HSE06 ΔSCF on r2SCAN+rVV10 geometries gives a C atom (bonded to 4 F) of intact adsorbed CF4 on hydroxylated monoclinic HfO2(-111) surface (2.3 terminal OH/nm², 2.3 bridging OH/nm²) (surface concentration Γ = 0.76 nm⁻²) (remark: its lab check passed, but had no case like this; less sure, as electrons probably drifted into a level that the hole pulls down) an E_B(C 1s) (adsorbate-free surface E_vac = 0, calibrated to one experimental line) of 301.26 eV.

r2SCAN ΔSCF on r2SCAN+rVV10 geometries predicts that a C atom (in C12H34N4Zr; bonded to 2 H, N and C; one of 4 alike) of reacted Zr(NEtMe)4 (turned into C12H34N4Zr (with H2 from the slab, on O)) on low-cristobalite SiO2 (101) facet terminated by single silanols at 4.9/nm² (surface concentration Γ = 0.61 nm⁻²) (remark: its lab check passed, but had no case like this; other products may be lower) has an E_B(C 1s) (adsorbate-free surface E_vac = 0, calibrated to one experimental line) of 291.74 eV.

PBEsol ΔSCF on r2SCAN+rVV10 geometries gives a C atom (bonded to 2 H and 2 C; one of 2 alike) of intact adsorbed trimethyl(pyrrolidino)silane on Ru(0001) with a quarter monolayer of atomic oxygen adsorbed at hcp hollows in a (2×2) arrangement (surface concentration Γ = 0.99 nm⁻²) (remark: its lab check passed, but had no case like this) a C 1s core-electron binding energy (CEBE) from E_F on a scale anchored to one measured line of 284.59 eV.